When an Na atom occupying an Ti site in amorphous TiB2 (sample mean, one value per site) is calculated with PBEsol on r2SCAN geometries (remark: not checked against measurements; a learned potential made the glass; sites were chosen for an easy hop of the host's atom), the binding energy to a neighbouring Ti vacancy (positive if they attract) is 0.21 eV. When an Au atom occupying an Ti site in amorphous Ru50Ti50 (sample mean, one value per site) is calculated with RPBE on r2SCAN geometries (remark: not checked against measurements; a learned potential made the glass; only 1 site gave a value; sites were chosen for an easy hop of the host's atom), the binding energy to a neighbouring Ti vacancy (positive if they attract) is 0.17 eV and the barrier to hop into a neighbouring Ti vacancy is 0.79 eV. We ran RPBE on r2SCAN geometries on an Al atom occupying an Ti site in amorphous Ti42Si8N50 (sample mean, one value per site) (remark: not checked against measurements; a learned potential made the glass; only 2 sites gave a value; sites were chosen for an easy hop of the host's atom) and found that its binding energy to a neighbouring Ti vacancy (positive if they attract) is 0.14 eV and its activation energy of the vacancy hop relative to Ti's own (barrier difference less binding) is -0.62 eV. When an La atom occupying an Ti site in amorphous TiB2 (sample mean, one value per site) is calculated with PBEsol on r2SCAN geometries (remark: not checked against measurements; a learned potential made the glass; some hops differ from the host atom's; sites were chosen for an easy hop of the host's atom), the binding energy to a neighbouring Ti vacancy (positive if they attract) is 0.95 eV and the activation energy of the vacancy hop relative to Ti's own (barrier difference less binding) is -1.86 eV. We ran r²SCAN on an Ru atom occupying an Ti site in amorphous TiSi (sample mean, one value per site) (remark: not checked against measurements; a learned potential made the glass; some hops differ from the host atom's; sites were chosen for an easy hop of the host's atom) and found that its binding energy to a neighbouring Ti vacancy (positive if they attract) is -0.34 eV and its activation energy of the vacancy hop relative to Ti's own (barrier difference less binding) is 0.24 eV. We ran PBEsol on r2SCAN geometries on an Nb atom occupying an Ti site in amorphous TiB2 (sample mean, one value per site) (remark: not checked against measurements; a learned potential made the glass; sites were chosen for an easy hop of the host's atom) and found that its binding energy to a neighbouring Ti vacancy (positive if they attract) is 0.06 eV, its barrier to hop into a neighbouring Ti vacancy is 2.22 eV and its activation energy of the vacancy hop relative to Ti's own (barrier difference less binding) is 0.42 eV. When an Li atom occupying an Ti site in amorphous Ti42C17N41 (sample mean, one value per site) is calculated with r²SCAN (remark: not checked against measurements; a learned potential made the glass; only 1 site gave a value; sites were chosen for an easy hop of the host's atom), the binding energy to a neighbouring Ti vacancy (positive if they attract) is 0.40 eV and the activation energy of the vacancy hop relative to Ti's own (barrier difference less binding) is -1.26 eV. We ran PBEsol on r2SCAN geometries on an Pd atom occupying an Ti site in amorphous TiB2 (sample mean, one value per site) (remark: not checked against measurements; a learned potential made the glass; some hops differ from the host atom's; sites were chosen for an easy hop of the host's atom) and found that its binding energy to a neighbouring Ti vacancy (positive if they attract) is 0.04 eV.